DFT results

Within r2SCAN+U, α-Co2P2O7 (P21/c) is found to have a stiffness matrix element C11 of 247 GPa, a stiffness matrix element C12 of 113 GPa, a stiffness matrix element C13 of 84.1 GPa, a stiffness matrix element C22 of 206 GPa, a stiffness matrix element C23 of 86.9 GPa and a stiffness matrix element C33 of 180 GPa.
Mn3Rh4Zn (Pmmm) was studied in r²SCAN, where its volume per atom equals 13.7 Å3/atom.